Calculated properties

Q: What does DFT (PBE) give for the barium strontium arsenide BaSrAs2 [P2_12_12_1]?
A: The volume is 35.4 Å³/atom.

Q: What does HSE06 hybrid DFT give for the hafnium copper phosphide HfCu2P2 [P-3m1]?
A: The volume is 15.4 Å³/atom.